DFT-LDA run on orthorhombic InAlPAs [Pmm2], uniaxial [001] strain of -0.75% finished: average volume per atom = 23.5 Å³ per atom